[TASK] hexagonal PrNi5 (P6/mmm): net moment = 0.1 μB/atom
[PBEsol] Co4PtNi3 (R3m): net moment = 1.1 μB/atom
[r2SCAN] tetragonal MnAu4Ag(101) surface (P4/mmm), slab thickness = 12.5 Å (remark: not the ground state): net moment = 0.8 μB/atom
[LDA] Ir2CoZn, film, in (110) orientation,, t ≈ 8 Å, outermost Co atoms replaced with Ru: net moment = 0.1 μB/atom
[rev-vdW-DF2] NiC2N2S2 (C2/m): net moment = 0.3 μB/atom
[r2SCAN] orthorhombic Fe6PdNi5(010) surface (Cmmm), slab thickness = 15.9 Å: net moment = 1.8 μB/atom
[PBEsol] MnB4, film, in (010) orientation,, t ≈ 11 Å, outermost B atoms replaced with C (remark: doubtful): net moment = 0.1 μB/atom
[r2SCAN] FeCoPtNi (I-4m2), (100) surface, 7.3 Å film: net moment = 1.6 μB/atom
[WC] monoclinic FeBi2F8 (C2/m): net moment = 0.4 μB/atom
[HSE06] orthorhombic CoCrAs2(100) surface (Pmn21), slab thickness = 5.2 Å: net moment = 1.1 μB/atom
[SOGGA] Fe2PdNi6, film, in (001) orientation,, about 7 Å thick, orientation given in the ordered crystal's axes, with platinum in place of the outermost nickel: net moment = 1.1 μB/atom
[r2SCAN] hexagonal ordered MnAs0.5Sb0.5(11-20) surface (P-6m2), slab thickness = 5.6 Å: net moment = 1.9 μB/atom
[r2SCAN] orthorhombic Ir3CoSi2(110) surface (Pmc21), slab thickness = 3.5 Å: net moment = 0.5 μB/atom
[BEEF-vdW] tetragonal SrLaCo2O5 (P4/mmm): net moment = 0.4 μB/atom
[BEEF-vdW] tetragonal Fe2Co2Ni(110) surface (I4mm), slab thickness = 6.9 Å: net moment = 1.9 μB/atom
[GAM] monoclinic Zr2VS4Te2 (Cm): net moment = 0.2 μB/atom
[HISS] tetragonal DyAgTe2 (P-421m): net moment = 1.2 μB/atom
[vdW-DF-C09] YRuO3 (Pnma), (100) surface, 11.6 Å film: net moment = 0.1 μB/atom
[LDA] α-TiCl3, atomically thin sheet, 2-layer: net moment = 0.2 μB/atom
[PBEsol] Cr2As (P4/nmm), (001) surface, 18.7 Å film (remark: doubtful): net moment = 0.4 μB/atom
[r2SCAN] triclinic MnAs2F12 (P-1), atomically thin sheet, 2-layer: net moment = 0.3 μB/atom
[PBEsol+SOC] monoclinic Ni3Cu4 (C2/m): net moment = 0.1 μB/atom
[PBEsol] trigonal NaFeO6I(11-20) surface (P312), slab thickness = 7.5 Å: net moment = 0.4 μB/atom
[r2SCAN] orthorhombic MnFe2Co3(010) surface (Cmmm), slab thickness = 8.0 Å: net moment = 2.4 μB/atom